Computed values

crystal  system  method  remark  result
interstitial H near the interfaces of HfO₂ over SiO₂ on Si(110)  6.5 Å into the Si from interface 1, the upper (110) face of Si against SiO₂, bonded to 2 Si at charge +1, bonded to 1 Si at charge -1  TASK  one site in one model; a metastable level in HSE06; the same calculation in HSE06 missed its lab check  defect level (+1/0) above EV of silicon 0.77 eV; defect level (0/-1) above EV of silicon 0.50 eV
O vacancy with added OH near the interface of SiO2 on Si(001) (model 2)  0.8 Å deep in Si, measured from interface 1  TASK  one site in one model; a metastable level in HSE06; a lower structure may be missing; the same calculation in HSE06 missed its lab check  defect level (0/-1) above EV of silicon 0.30 eV